DFT results

crystal; case; theory; remark; Bader charge of Ru (ground state) [e]; Bader charge of Ru (with the core hole, counting its charge) [e]
bare Ru(0001); "surface Ru atom (bonded to 9 Ru, and to Cl and Al of the adsorbate; level with the adsorbate-free surface's top heavy atom) beside intact adsorbed AlMe2Cl, coverage 0.99 per nm²"; r2SCAN on r2SCAN+rVV10 geometries; at best metastable, as a reacted form is lower; -0.11; -0.35